Simulation summary

## SiMe4 adsorbed on bare TiN(100), coverage 0.86 per nm², intact
r2SCAN+rVV10 results
remark: this method missed its lab check
adsorption energy (negative if bound): -0.56 eV